Calculated properties

Mo ad-cluster of 6 atoms on a freestanding MoS2 sheet one layer thick, lacking one in 16 of its top S atoms, without surface reaction | r2SCAN+rVV10 (remark: this method missed its lab check; the program warned about an electronic state; the flat form isn't level) | energy of the heaped or upright form less the flat-lying form -0.84 eV
Mo_2 on α-cristobalite SiO2(101) with 4.9 Cl/nm², without surface reaction | HSE06+D3(BJ)//r2SCAN+rVV10 (remark: the same calculation in r2SCAN+rVV10 missed its lab check; rests on an intact structure that is metastable against reacting with the surface) | energy of the heaped or upright form less the flat-lying form 0.06 eV